First-principles data

| Compound | Symmetry | Functional | Average spacing between adjacent layers [Å] |
|---|---|---|---|
| Mo2S2SeTe | Pm | r2SCAN+D3(BJ) | 6.585 |
| HfTiVSe6 | Cm | r2SCAN+D3(BJ) | 6.095 |